Simulation summary

At the r²SCAN level, YMgPt2 (P4/mmm) shows a DOS at the Fermi level of 0.32 per eV per atom.
According to r²SCAN, VNi6Ir (Amm2) has a DOS at the Fermi level of 0.94 per eV per atom.